First-principles data

formula & space group & case & functional & remark & result \\
\hline
SrMgPd$_2$Ga (100) surface & I$\bar{4}$m2, no. 119 & d$_{slab}$ = 4.2 Å & DFT-LDA & - & electron work function 3.4 eV \\
LaBiRu$_2$O$_6$ & R3, no. 146 & neutral Ru vacancy defect (site 2 of 2), 30-atom supercell, referenced to the pure elements & GGA-PBEsol & doubtful: the cell, or its vacuum, may be too small for this result & formation enthalpy -0.6 eV \\
ordered GeSe$_{0.5}$Te$_{0.5}$ & Pmc2$_1$, no. 26 & nanosheet, 3-layer stack & HSE & doubtful: the cells may differ in a second way, such as a distortion that only some of them made, so their differences needn't come from the stated change & electron affinity (EA) 3.5 eV \\
Sn$_3$PtS$_6$Se$_2$ & P3m1, no. 156 & Sb dopant on a Se site (next to 3 Pt), 1 out of 6 & r2SCAN+D3(BJ) & - & unit cell dimension a 3.690 Å; length of lattice vector c 23.36 Å; ⟨d⟩ from the doped site to its 3 NNs 2.621 Å; ΔV/V (per-atom volumes) 0.516 % \\
CaZrNi$_2$Sb$_2$ (11$\bar{2}$0) surface & R3m, no. 160 & d$_{slab}$ = 8.7 Å & LDA+U & doubtful: it includes the strain energy of another functional's geometry & surface energy γ 1.5 J/m² \\
Sr2OTe & Cmcm & (100) surface, 10.6 Å film & HSE & - & electron affinity (EA) 2.0 eV \\
Ca2PbBr6 & - & neutral Pb-on-Ca antisite in a sheet, 27-atom cell & r²SCAN & - & electron affinity (EA) 3.4 eV \\
K$_2$TlInO$_4$ & P2/m, no. 10 & Zn dopant on an In site, 1 out of 4 & PBE0 & - & calculated maximum gap around the Fermi energy 1.890 eV; calculated energy of the lowest unoccupied state relative to the highest occupied state 1.198 eV; total magnetization of the cell 1 μB; largest single-site spin moment (m$_{max}$) 0.263 μB \\
YPSe$_4$ & P$\bar{1}$, no. 2 & Cl dopant on a Se site (site 1 of 4), 1 out of 16 & BEEF-vdW & - & total magnetization of the cell 0.999 μB; largest single-site spin moment (m$_{max}$) 0.209 μB \\
NbSe$_2$Cl$_2$ & P$\bar{1}$, no. 2 & - & BEEF-vdW & - & calculated E$_g$ (direct) 1.171 eV \\
V$_2$O$_5$ & Fdd2, no. 43 & neutral O vacancy defect (site 2 of 3), supercell of 28 atoms & HSEsol & - & calculated energy of the lowest unoccupied state relative to the highest occupied state 2.205 eV \\
ordered RuGe$_{0.5}$Sn$_{0.5}$ & P4/mmm, no. 123 & - & DFT-LDA & - & average DOS within approximately ±0.4 eV of the Fermi level 0.337 states/eV per atom \\